We ran r2SCAN on TiAl3-type Ga₃Ta(101) surface (terminated by a half-occupied layer of Ga, with Ga and Ta beneath) and found that its tensile surface stress τ averaged over in-plane directions is 2.2 N/m. We ran r²SCAN+rVV10 on the (011) surface of Ba2GaSbS5 (Pnma) (ending in BaS over SbS2) and found that its tensile surface stress τ averaged over in-plane directions is 0.2 N/m. When the (001) surface of Sn2OF5 (C2/m) (ending in half a plane of Sn over F) is calculated with r2SCAN, the tensile surface stress τ averaged over in-plane directions is 0.2 N/m. We ran r2SCAN on Ru₂YP₂(001) surface (I4/mmm) (terminated by a half-occupied layer of Y, with P beneath) and found that its tensile surface stress τ averaged over in-plane directions is 1.3 N/m. When CsCl-type ZnAu(110) surface (ZnAu-terminated, with ZnAu beneath) is calculated with r2SCAN, the tensile surface stress τ averaged over in-plane directions is 3.1 N/m. We ran r2SCAN on the (101) surface of NbFeAs (Pnma) (ending in NbAs over Nb) and found that its tensile surface stress τ averaged over in-plane directions is 1.2 N/m. When BiBa₃O(110) surface (Pm3̄m) (terminated by a half-occupied layer of Ba, with BaBiO beneath) is calculated with r²SCAN+rVV10, the tensile surface stress τ averaged over in-plane directions is 0.9 N/m. We ran r²SCAN+U on MgV₂O₁₀P₂(010) surface (P2₁/c) (terminated by a half-occupied layer of O, with V beneath) and found that its tensile surface stress τ averaged over in-plane directions is 1.3 N/m.